crystal  space group  method  density [g/cm³]  energy above competing phases [meV/atom]  cohesive energy [eV/atom]  states at Fermi level [per eV per atom]
Zr$_{2}$MoMnGe$_{2}$  P$\bar{4}$m2  r²SCAN  7.61  73  5.27  0.55